hybrid DFT (HSE06) gives tetragonal CuGa4Al (I4/mcm) a density of states N(E) averaged over approximately EF ± 0.4 eV of 0.267 states/eV per atom.
DFT (r2SCAN) gives the neutral boron self-interstitial (B(i)) in orthorhombic PuOsB4 (Cmmm) (24 atoms per supercell) (remark: not the ground state) a density of states N(E) averaged over approximately EF ± 0.4 eV of 0.414 states/eV per atom, a spin polarization near the Fermi level of 46.08 %, a total spin moment ms of the cell of 17.63 Bohr magnetons and a maximum site-projected spin moment of 4.688 Bohr magnetons.
SG4 predicts that sodium on the titanium site (Na(Ti)) (12-fold site) in tetragonal Ti5Te4 (I4/m) (1 out of 15) has a density of states N(E) averaged over approximately EF ± 0.4 eV of 0.809 states/eV per atom.
DFT (r2SCAN) gives a neutral gallium vacancy (V(Ga)) (site 2 of 4) in triclinic Sr3Ga8 (P-1) (44 atoms per supercell) a density of states N(E) averaged over approximately EF ± 0.4 eV of 0.386 states/eV per atom.
DFT (PBEsol) gives a neutral Ir-on-Sc antisite (14-fold site) in Sc3Ir2Cu (P4/mmm) (24-atom cell) a density of states N(E) averaged over approximately EF ± 0.4 eV of 0.483 states/eV per atom.
HISS predicts that trigonal PdAg5Sn2 (P3m1) has a density of states N(E) averaged over approximately EF ± 0.4 eV of 0.274 states/eV per atom.
r2SCAN+D3(BJ)-ATM+SOC predicts that a neutral In-on-Sc antisite (site 2 of 2) in MgSc4In3 (Pmma) (32-atom cell) has a density of states N(E) averaged over approximately EF ± 0.4 eV of 0.724 states/eV per atom.
r2SCAN+SOC predicts that the neutral platinum self-interstitial (Pt(i)) in tetragonal YPtAu2 (I-4m2) (36 atoms per supercell) has a density of states N(E) averaged over approximately EF ± 0.4 eV of 0.358 states/eV per atom.
optB86b-vdW predicts that a neutral scandium vacancy (V(Sc)) in tetragonal CaScSb (I4/mmm) (30 atoms per supercell) has a density of states N(E) averaged over approximately EF ± 0.4 eV of 0.904 states/eV per atom.
vdW-DF-cx gives hexagonal BaCo2Ga9 (P6/mmm) a density of states N(E) averaged over approximately EF ± 0.4 eV of 0.230 states/eV per atom.
hybrid DFT (HSE06) gives a neutral aluminum vacancy (V(Al)) in tetragonal Ba3Au4Al4 (I-42m) (33 atoms per supercell) a density of states N(E) averaged over approximately EF ± 0.4 eV of 0.505 states/eV per atom.
DFT (PBEsol) gives hexagonal PtPd5 (P-6m2) a density of states N(E) averaged over approximately EF ± 0.4 eV of 1.830 states/eV per atom.
DFT (r2SCAN) gives sulfur on the oxygen site (S(O)) (next to 2 Ru and 1 W) in orthorhombic RuWO5 (Amm2) (1 out of 20) (remark: doubtful: the cells may differ in a second way, such as a distortion that only some of them made, so their differences needn't come from the stated change) a density of states N(E) averaged over approximately EF ± 0.4 eV of 0.221 states/eV per atom.
GAM gives orthorhombic Ag12SnSb3 (Fmm2) a density of states N(E) averaged over approximately EF ± 0.4 eV of 0.251 states/eV per atom.
DFT (PBEsol) gives aluminum on the gallium site (Al(Ga)) in tetragonal Ta2MoGa (P4/mmm) (1 out of 8) a density of states N(E) averaged over approximately EF ± 0.4 eV of 0.592 states/eV per atom.
r2SCAN+rVV10 predicts that aluminum on the gallium site (Al(Ga)) in D03 Fe3Ga (1 out of 8) has a density of states N(E) averaged over approximately EF ± 0.4 eV of 0.741 states/eV per atom, a spin polarization near the Fermi level of -54.65 %, a total spin moment ms of the cell of 60.4 Bohr magnetons and a maximum site-projected spin moment of 2.683 Bohr magnetons.